Compound, Space group, Method, Remark, ΔE_mix vs. Cm Sc3InGa2N6 and Cm Y3InGa2N6 [meV/atom]
monoclinic YSc2InGa2N6, #8, r2SCAN+SOC, doubtful: it includes the strain energy of another functional's geometry, 28.18